r2SCAN+SOC predicts that trigonal LaScNi$_2$Sn$_2$ [P$\bar{3}$m1] has a calculated energy gap of 0.0 eV.
vdW-DF-cx predicts that orthorhombic Ba$_2$AgO$_3$ [Immm] has a calculated energy gap of 0.0 eV.
HSE06 hybrid DFT gives monoclinic PbCd$_4$S$_3$Se$_2$ [C2/m] a calculated energy gap of 1.0 eV.
optPBE-vdW gives tetragonal Rb$_2$CrH$_5$ [P4/mmm] (remark: not the ground state) a calculated energy gap of 1.0 eV.
GLLB-SC gives orthorhombic ordered In$_{0.75}$Ga$_{0.25}$P$_{0.75}$As$_{0.25}$ [Amm2] ((001) plane strained biaxially by +3%) a calculated energy gap of 0.7 eV.
DFT-LDA predicts that c-BN (+2.25% shear, axes [110] and [001]) has a calculated energy gap of 4.4 eV. In the lab, unstrained BN (cubic (c-BN), F-43m) shows a band gap of 6.35 eV.
WC predicts that γ''-NbNi$_3$ has a calculated energy gap of 0.0 eV.
PBE0 gives trigonal Li$_2$BaSe$_2$ [P$\bar{3}$m1] (lattice fixed to that of Li$_2$BaS$_2$) a calculated energy gap of 4.0 eV.
DSH gives monoclinic LiAg$_2$Ga$_3$O$_6$ [C2/m] a calculated energy gap of 3.4 eV.
HSE06 hybrid DFT predicts that tetragonal Rh$_2$Cu$_3$ [I4/mmm] (at 16 GPa) has a calculated energy gap of 0.0 eV.
HSE06 hybrid DFT gives cubic TiGeO$_4$ [F$\bar{4}$3m] a calculated energy gap of 6.2 eV.
GLLB-SC predicts that trigonal TiSiC$_2$ [P3m1] (at 3 GPa) has a calculated energy gap of 2.1 eV.
DFT (PBEsol) predicts that tetragonal MnOsAl [P4/nmm] has a calculated energy gap of 0.0 eV.
GW (G₀W₀@PBE) gives tetragonal LiBeAs [P4/nmm] ((100) plane strained biaxially by -1.5%) a calculated energy gap of 1.5 eV.
B1WC gives trigonal In$_2$AlN$_3$ [P3m1] (at 5 GPa) a calculated energy gap of 1.5 eV.
DD-RSH-CAM gives monoclinic ordered NaScSe$_{0.5}$Te$_{1.5}$ [C2] (lattice fixed to that of Na$_2$Ga$_2$SeTe$_3$) a calculated energy gap of 3.3 eV.
optB88-vdW gives tetragonal ordered In$_{0.25}$Ga$_{0.5}$Al$_{0.25}$Sb [P$\bar{4}$2m] ((001) plane strained biaxially by +1%) a calculated energy gap of 0.0 eV.
r2SCAN+rVV10 predicts that Cu3N [Pm-3m] (+3% uniaxial strain along [111], other dimensions held) has a calculated energy gap of 0.2 eV. Experiment gives unstrained Cu3N (Pm-3m) a band gap of 1.75 eV.
vdW-DF3-opt1 predicts that tetragonal YOsGe$_3$ [I4mm] has a calculated energy gap of 0.0 eV.
HSE06 hybrid DFT gives cubic RhZnSn [F$\bar{4}$3m] (lattice fixed to that of AgZnSn) a calculated energy gap of 0.0 eV.
HSE12s gives orthorhombic Cu$_3$TaS$_2$Te$_2$ [Cmm2] a calculated energy gap of 1.9 eV.
HISS gives hexagonal YHf$_2$Al$_6$ [P6/mmm] a calculated energy gap of 0.0 eV.
HSE06 hybrid DFT gives orthorhombic LiSb$_3$O$_4$Cl$_2$ [Amm2] a calculated energy gap of 2.9 eV.
DFT (PBEsol) predicts that tetragonal Cs$_2$RbTlCl$_4$ [I4/mmm] has a calculated energy gap of 3.8 eV.